gaseous Ti(NMe2)3, name: tris(dimethylamido)titanium
functional: G0W0@ωB97X-D3(BJ)//ωB97X-D3(BJ)
remark: not checked against measurements
binding energy of occupied level 7, counted from the highest, with levels of like energy grouped: 12.9 eV
binding energy of occupied level 8, counted from the highest, with levels of like energy grouped: 13.6 eV
binding energy of occupied level 9, counted from the highest, with levels of like energy grouped: 14.8 eV
binding energy of occupied level 10, counted from the highest, with levels of like energy grouped: 15.2 eV
binding energy of occupied level 11, counted from the highest, with levels of like energy grouped: 15.9 eV
binding energy of occupied level 12, counted from the highest, with levels of like energy grouped: 19.6 eV

gaseous NiMe2(tmeda), name: dimethyl(tetramethylethylenediamine)nickel
functional: G0W0@ωB97X-D3(BJ)//ωB97X-D3(BJ)
remark: not checked against measurements
binding energy of occupied level 7, counted from the highest, with levels of like energy grouped: 11.0 eV
binding energy of occupied level 8, counted from the highest, with levels of like energy grouped: 11.2 eV
binding energy of occupied level 9, counted from the highest, with levels of like energy grouped: 11.6 eV
binding energy of occupied level 10, counted from the highest, with levels of like energy grouped: 12.1 eV
binding energy of occupied level 11, counted from the highest, with levels of like energy grouped: 12.3 eV
binding energy of occupied level 12, counted from the highest, with levels of like energy grouped: 12.9 eV

gaseous HfCp(OMe), name: (cyclopentadienyl)(methoxo)hafnium
functional: G0W0@ωB97X-D3(BJ)//ωB97X-D3(BJ)
remark: not checked against measurements; spin-contaminated
binding energy of occupied level 7, counted from the highest, with levels of like energy grouped: 15.3 eV
binding energy of occupied level 8, counted from the highest, with levels of like energy grouped: 17.6 eV
binding energy of occupied level 9, counted from the highest, with levels of like energy grouped: 18.1 eV
binding energy of occupied level 10, counted from the highest, with levels of like energy grouped: 21.7 eV
binding energy of occupied level 11, counted from the highest, with levels of like energy grouped: 22.6 eV
binding energy of occupied level 12, counted from the highest, with levels of like energy grouped: 27.0 eV

gaseous AsMe2(NHMe), name: dimethyl(methylamino)arsine
functional: G0W0@ωB97X-D3(BJ)//ωB97X-D3(BJ)
binding energy of occupied level 7, counted from the highest, with levels of like energy grouped: 15.1 eV
binding energy of occupied level 8, counted from the highest, with levels of like energy grouped: 15.9 eV
binding energy of occupied level 9, counted from the highest, with levels of like energy grouped: 18.1 eV

gaseous Rh(CO)(CNMe), name: carbonyl(methyl isocyanide)rhodium
functional: G0W0@ωB97X-D3(BJ)//ωB97X-D3(BJ)
remark: not checked against measurements
binding energy of occupied level 7, counted from the highest, with levels of like energy grouped: 9.0 eV
binding energy of occupied level 8, counted from the highest, with levels of like energy grouped: 13.1 eV
binding energy of occupied level 9, counted from the highest, with levels of like energy grouped: 13.3 eV
binding energy of occupied level 10, counted from the highest, with levels of like energy grouped: 15.2 eV
binding energy of occupied level 11, counted from the highest, with levels of like energy grouped: 15.5 eV
binding energy of occupied level 12, counted from the highest, with levels of like energy grouped: 17.0 eV

gaseous SiMe2F2, name: difluorodimethylsilane
functional: G0W0@ωB97X-D3(BJ)//ωB97X-D3(BJ)
binding energy of occupied level 7, counted from the highest, with levels of like energy grouped: 15.3 eV
binding energy of occupied level 8, counted from the highest, with levels of like energy grouped: 15.7 eV
binding energy of occupied level 9, counted from the highest, with levels of like energy grouped: 16.4 eV
binding energy of occupied level 10, counted from the highest, with levels of like energy grouped: 17.3 eV
binding energy of occupied level 11, counted from the highest, with levels of like energy grouped: 18.9 eV

gaseous Ni(CO)3(CNMe), name: tricarbonyl(methyl isocyanide)nickel
functional: G0W0@ωB97X-D3(BJ)//ωB97X-D3(BJ)
remark: not checked against measurements
binding energy of occupied level 7, counted from the highest, with levels of like energy grouped: 16.0 eV
binding energy of occupied level 8, counted from the highest, with levels of like energy grouped: 16.8 eV
binding energy of occupied level 9, counted from the highest, with levels of like energy grouped: 18.5 eV
binding energy of occupied level 10, counted from the highest, with levels of like energy grouped: 18.9 eV
binding energy of occupied level 11, counted from the highest, with levels of like energy grouped: 18.9 eV
binding energy of occupied level 12, counted from the highest, with levels of like energy grouped: 25.3 eV

gaseous Mo(NH2), name: amidomolybdenum
functional: G0W0@ωB97X-D3(BJ)//ωB97X-D3(BJ)
remark: not checked against measurements; a structure keeps a stray imaginary mode
binding energy of occupied level 7, counted from the highest, with levels of like energy grouped: 12.6 eV
binding energy of occupied level 8, counted from the highest, with levels of like energy grouped: 15.6 eV
binding energy of occupied level 9, counted from the highest, with levels of like energy grouped: 25.0 eV

gaseous NF2, name: nitrogen difluoride
functional: G0W0@ωB97X-D3(BJ)//ωB97X-D3(BJ)
remark: not checked against measurements
binding energy of occupied level 7, counted from the highest, with levels of like energy grouped: 19.4 eV
binding energy of occupied level 8, counted from the highest, with levels of like energy grouped: 19.9 eV
binding energy of occupied level 9, counted from the highest, with levels of like energy grouped: 20.9 eV
binding energy of occupied level 10, counted from the highest, with levels of like energy grouped: 25.7 eV
binding energy of occupied level 11, counted from the highest, with levels of like energy grouped: 27.0 eV
binding energy of occupied level 12, counted from the highest, with levels of like energy grouped: 39.4 eV

gaseous MoF3Cl3, name: trichlorotrifluoromolybdenum
functional: G0W0@ωB97X-D3(BJ)//ωB97X-D3(BJ)
remark: not checked against measurements
binding energy of occupied level 7, counted from the highest, with levels of like energy grouped: 15.0 eV
binding energy of occupied level 8, counted from the highest, with levels of like energy grouped: 15.5 eV
binding energy of occupied level 9, counted from the highest, with levels of like energy grouped: 15.8 eV
binding energy of occupied level 10, counted from the highest, with levels of like energy grouped: 15.8 eV
binding energy of occupied level 11, counted from the highest, with levels of like energy grouped: 16.4 eV
binding energy of occupied level 12, counted from the highest, with levels of like energy grouped: 17.2 eV

gaseous RuMeCl2, name: dichloro(methyl)ruthenium
functional: G0W0@ωB97X-D3(BJ)//ωB97X-D3(BJ)
remark: not checked against measurements
binding energy of occupied level 7, counted from the highest, with levels of like energy grouped: 11.7 eV
binding energy of occupied level 8, counted from the highest, with levels of like energy grouped: 12.0 eV
binding energy of occupied level 9, counted from the highest, with levels of like energy grouped: 12.0 eV
binding energy of occupied level 10, counted from the highest, with levels of like energy grouped: 12.2 eV
binding energy of occupied level 11, counted from the highest, with levels of like energy grouped: 12.6 eV
binding energy of occupied level 12, counted from the highest, with levels of like energy grouped: 13.3 eV

gaseous IrO3, name: iridium trioxide
functional: G0W0@ωB97X-D3(BJ)//ωB97X-D3(BJ)
remark: not checked against measurements
binding energy of occupied level 7, counted from the highest, with levels of like energy grouped: 13.7 eV
binding energy of occupied level 8, counted from the highest, with levels of like energy grouped: 14.8 eV
binding energy of occupied level 9, counted from the highest, with levels of like energy grouped: 15.9 eV
binding energy of occupied level 10, counted from the highest, with levels of like energy grouped: 16.2 eV
binding energy of occupied level 11, counted from the highest, with levels of like energy grouped: 16.3 eV
binding energy of occupied level 12, counted from the highest, with levels of like energy grouped: 16.4 eV

gaseous NbF, name: niobium monofluoride
functional: G0W0@ωB97X-D3(BJ)//ωB97X-D3(BJ)
remark: not checked against measurements
binding energy of occupied level 7, counted from the highest, with levels of like energy grouped: 34.4 eV
binding energy of occupied level 8, counted from the highest, with levels of like energy grouped: 38.2 eV
binding energy of occupied level 9, counted from the highest, with levels of like energy grouped: 39.0 eV

gaseous Hf(MeCp)Me(OMe), name: methoxo(methyl)(methylcyclopentadienyl)hafnium
functional: G0W0@ωB97X-D3(BJ)//ωB97X-D3(BJ)
remark: not checked against measurements
binding energy of occupied level 7, counted from the highest, with levels of like energy grouped: 12.9 eV
binding energy of occupied level 8, counted from the highest, with levels of like energy grouped: 12.9 eV
binding energy of occupied level 9, counted from the highest, with levels of like energy grouped: 13.1 eV
binding energy of occupied level 10, counted from the highest, with levels of like energy grouped: 13.6 eV
binding energy of occupied level 11, counted from the highest, with levels of like energy grouped: 14.6 eV
binding energy of occupied level 12, counted from the highest, with levels of like energy grouped: 15.3 eV

gaseous H2NO, name: aminoxyl radical
functional: G0W0@ωB97X-D3(BJ)//ωB97X-D3(BJ)
remark: not checked against measurements
binding energy of occupied level 7, counted from the highest, with levels of like energy grouped: 17.1 eV
binding energy of occupied level 8, counted from the highest, with levels of like energy grouped: 19.5 eV
binding energy of occupied level 9, counted from the highest, with levels of like energy grouped: 24.9 eV
binding energy of occupied level 10, counted from the highest, with levels of like energy grouped: 25.8 eV
binding energy of occupied level 11, counted from the highest, with levels of like energy grouped: 33.5 eV
binding energy of occupied level 12, counted from the highest, with levels of like energy grouped: 34.5 eV

gaseous Nb(SH), name: (sulfanyl)niobium
functional: G0W0@ωB97X-D3(BJ)//ωB97X-D3(BJ)
remark: not checked against measurements
binding energy of occupied level 7, counted from the highest, with levels of like energy grouped: 21.2 eV
binding energy of occupied level 8, counted from the highest, with levels of like energy grouped: 37.4 eV
binding energy of occupied level 9, counted from the highest, with levels of like energy grouped: 38.5 eV

gaseous Ru(C6H6), name: (benzene)ruthenium
functional: G0W0@ωB97X-D3(BJ)//ωB97X-D3(BJ)
remark: not checked against measurements
binding energy of occupied level 7, counted from the highest, with levels of like energy grouped: 10.5 eV
binding energy of occupied level 8, counted from the highest, with levels of like energy grouped: 12.3 eV
binding energy of occupied level 9, counted from the highest, with levels of like energy grouped: 12.7 eV
binding energy of occupied level 10, counted from the highest, with levels of like energy grouped: 14.7 eV
binding energy of occupied level 11, counted from the highest, with levels of like energy grouped: 14.8 eV
binding energy of occupied level 12, counted from the highest, with levels of like energy grouped: 15.9 eV

gaseous Rh(OH), name: hydroxorhodium
functional: G0W0@ωB97X-D3(BJ)//ωB97X-D3(BJ)
remark: not checked against measurements
binding energy of occupied level 7, counted from the highest, with levels of like energy grouped: 11.3 eV
binding energy of occupied level 8, counted from the highest, with levels of like energy grouped: 11.9 eV
binding energy of occupied level 9, counted from the highest, with levels of like energy grouped: 12.2 eV
binding energy of occupied level 10, counted from the highest, with levels of like energy grouped: 15.3 eV
binding energy of occupied level 11, counted from the highest, with levels of like energy grouped: 28.9 eV

gaseous P(CF3)3, name: tris(trifluoromethyl)phosphine
functional: G0W0@ωB97X-D3(BJ)//ωB97X-D3(BJ)
binding energy of occupied level 7, counted from the highest, with levels of like energy grouped: 17.6 eV

gaseous Fe(CO)4(N2), name: tetracarbonyl(dinitrogen)iron
functional: G0W0@ωB97X-D3(BJ)//ωB97X-D3(BJ)
remark: not checked against measurements
binding energy of occupied level 7, counted from the highest, with levels of like energy grouped: 16.5 eV
binding energy of occupied level 8, counted from the highest, with levels of like energy grouped: 17.0 eV
binding energy of occupied level 9, counted from the highest, with levels of like energy grouped: 17.3 eV
binding energy of occupied level 10, counted from the highest, with levels of like energy grouped: 18.9 eV
binding energy of occupied level 11, counted from the highest, with levels of like energy grouped: 19.5 eV
binding energy of occupied level 12, counted from the highest, with levels of like energy grouped: 20.8 eV